Computed values

With r2SCAN+U, we obtain for Ba2Mn2PO3F7 (P21/c, No. 14) a cell volume per atom of 15 Å^3/atom.
With r2SCAN, we obtain for La5Cu2Sn intermetallic (I4/mcm, No. 140) a cell volume per atom of 30 Å^3/atom.
Calculations on Zr8Fe2Ni intermetallic (C2/m, No. 12) with r2SCAN yield a cell volume per atom of 20 Å^3/atom.
Calculations on Ra2EuBiO6 (radium europium bismuth oxide) (R-3, No. 148) with r2SCAN yield a cell volume per atom of 17 Å^3/atom.
With r2SCAN, we obtain for MgTi3 intermetallic (P-6m2, No. 187) a cell volume per atom of 18 Å^3/atom.
Calculations on Mg2ZrRh3 intermetallic (P-3m1, No. 164) with r2SCAN yield a cell volume per atom of 16 Å^3/atom.
With r2SCAN+rVV10, we obtain for Cs3RbTl2I6 (C2/m) a cell volume per atom of 50 Å^3/atom.
With r2SCAN, we obtain for HfZr2As3 (Immm) a cell volume per atom of 20 Å^3/atom.
Calculations on AgInCr4Te8 (silver indium chromium telluride) (F-43m, No. 216) with r2SCAN+rVV10 yield a cell volume per atom of 28 Å^3/atom.
Calculations on CaCo2Si4O12 (C2) with r2SCAN+U yield a cell volume per atom of 11 Å^3/atom.
With r2SCAN, we obtain for Sc5HfIr6 (Immm) a cell volume per atom of 17 Å^3/atom.
Calculations on Ta2NiSe6 (C2/m) with r2SCAN+rVV10 yield a cell volume per atom of 22 Å^3/atom.
Calculations on ScNiZn11 intermetallic (C2/m, No. 12) with r2SCAN yield a cell volume per atom of 14 Å^3/atom.
With r2SCAN, we obtain for CaAuZn2Ge (calcium gold zinc germanide) (I4mm, No. 107) a cell volume per atom of 19 Å^3/atom.
With r2SCAN, we obtain for LiGa2SbO6 (C2/c) a cell volume per atom of 11 Å^3/atom.
Calculations on K3Yb(BO3)2 (Pnnm) with r2SCAN yield a cell volume per atom of 14 Å^3/atom.